{"formula": "bare Ru(0001)", "case": "reaction Ta(NMe2)5 → C10H29N5Ta* + H* (by C-H scission; Ta(NMe2)5 = pentakis(dimethylamido)tantalum) at a full inhibitor layer of bis(dimethylamino)dimethylsilane (bound by SiMe2(NMe2)2 → SiC6H17N2* + ½ H2; 1.9 per nm²), 1.57 nm² cell", "xc": "optB88-vdW//r2SCAN+rVV10", "remark": "not checked against measurements; an unconfirmed saddle; the inhibitors move aside, over an unknown barrier", "transition-state level, with the zero of energy at the separated reactants [eV]": 0.78, "ΔE‡ (from the adsorbed state) [eV]": 1.70, "increase in TS energy caused by the inhibitor, relative to the uninhibited surface, each at its best site [eV]": 2.09}
{"formula": "amorphous Al2O3 with 7.2 OH/nm²", "case": "reaction OH* + PhPO3H2 → C6H6O3P* + H2O (PhPO3H2 = phenylphosphonic acid), simulation cell cross-section 1.11 nm²", "xc": "rev-vdW-DF2//r2SCAN+rVV10", "remark": "r2SCAN+rVV10 missed its lab check on barriers; one patch of a glass that a learned potential made; the slab has a lower form", "transition-state level, with the zero of energy at the separated reactants [eV]": -1.88}
{"formula": "bare Mo(110)", "case": "reaction C4H7O* + H2 → butanal + H* at a full inhibitor layer of butanal (bound by butanal → C4H7O* + ½ H2; 5.9 per nm²), 1.54 nm² cell", "xc": "rev-vdW-DF2//r2SCAN+rVV10", "remark": "r2SCAN+rVV10 missed its lab check on layers' densities and losses; a lower path may exist; the reference surface relaxed to a lower form; the saddle may be that of another motion", "transition-state level, with the zero of energy at the separated reactants [eV]": 0.88, "largest step barrier relative to a minimum on the path [eV]": 0.92}
{"formula": "amorphous HfO2 with 6.7 OH per nm²", "case": "reaction [C5H13O2Si]* + Hf(MeCp)2Me(OMe) → Me* + [C5H13O2Si]Hf(MeCp)2(OMe)* (Hf(MeCp)2Me(OMe) = methoxo(methyl)bis(methylcyclopentadienyl)hafnium) at a full inhibitor layer of trimethoxy(propyl)silane (bound by Si(nPr)(OMe)3 + H* → SiC5H13O2* + CH4O; 2.5 per nm²), 1.19 nm² cell", "xc": "HSE06-D3(BJ)//r2SCAN+rVV10", "remark": "not checked against measurements; from a constrained structure, not a true saddle; one patch of a glass that a learned potential made", "transition-state level, with the zero of energy at the separated reactants [eV]": 2.58, "ΔE‡ (from the adsorbed state) [eV]": 3.42}
{"formula": "clean W(110)", "case": "reaction HfCp(NMe2)3 → C11H22HfN3* + H* (by C-H scission; HfCp(NMe2)3 = (cyclopentadienyl)tris(dimethylamido)hafnium) at a full inhibitor layer of benzaldehyde (bound by benzaldehyde → C7H5O* + ½ H2; 2.0 per nm²), simulation cell cross-section 1.48 nm²", "xc": "optB88-vdW//r2SCAN+rVV10", "remark": "not checked against measurements; an unconfirmed saddle", "transition-state level, with the zero of energy at the separated reactants [eV]": 0.08, "ΔE‡ (from the adsorbed state) [eV]": 1.09, "increase in TS energy caused by the inhibitor, relative to the uninhibited surface, each at its best site [eV]": 2.60}
{"formula": "SiBCN glass (H atomic fraction 8%, model stoichiometry Si28B24N54C8H10)", "case": "reaction B-N + H2O → B-OH + H-N of one molecule with one B-N bond, local geometry of one bond chosen for a low-lying saddle point: length 1.46 Å, target B attached to 2 N and 1 C, departing N attached to 1 B and 2 Si at 109° and 114° relative to the bond", "xc": "PBE0-D3(BJ) on r2SCAN+rVV10 geometries", "remark": "barely checked against measurements; the glass is a bond-switching model; this glass's gap and easiest reactions may be those of defects; probably about 0.2 eV too low, to judge by coupled cluster on molecules; the attacked bond doesn't fully break", "reaction barrier measured from the free molecule and the empty glass [eV]": 0.11, "activation energy Ea from the lowest-energy pre-reaction state at the bond [eV]": 0.81}
{"formula": "amorphous SiO2 with 4.1 OH/nm²", "case": "reaction O-[C5H13O2Si]* + Hf(MeCp)2Me(OMe) → O-Hf(MeCp)2(OMe)* + [C5H13O2Si]Me (Hf(MeCp)2Me(OMe) = methoxo(methyl)bis(methylcyclopentadienyl)hafnium) at a full inhibitor layer of trimethoxy(propyl)silane (bound by Si(nPr)(OMe)3 + H* → SiC5H13O2* + CH4O; 2.8 per nm²), less one molecule per cell,, simulation cell cross-section 1.45 nm²", "xc": "HSE06-D3(BJ)//r2SCAN+rVV10", "remark": "not checked against measurements; a spectator ligand has slipped on or left its metal; an unconfirmed saddle; one patch of a glass that a learned potential made; the slab has a lower form", "transition-state level, with the zero of energy at the separated reactants [eV]": 1.71, "ΔE‡ (from the adsorbed state) [eV]": 2.61}
{"formula": "amorphous hydrogenated silicon nitride (SiN:H) with 20 atomic percent hydrogen (simulation cell Si44N62H26)", "case": "reaction Si-H + H2 → Si-H + H2 of one molecule with one Si-H bond, for one typical Si–H bond of length 1.45 Å, with Si bound to 1 H and 3 N and the departing H bound to 1 Si", "xc": "r2SCAN+rVV10", "remark": "barely checked against measurements; the glass is a bond-switching model; probably about 0.2 eV too low, to judge by coupled cluster on molecules; a higher saddle may lie on the way", "reaction barrier measured from the free molecule and the empty glass [eV]": 2.66, "activation energy Ea from the lowest-energy pre-reaction state at the bond [eV]": 2.14}